SCAN gives MgSiAsP (C2) (I212121 order) a cell volume per atom of 21.9 Å³/atom. DFT-PBEsol gives Sc₂MnCuGa₄ (No. 38) a cell volume per atom of 15.8 Å³/atom.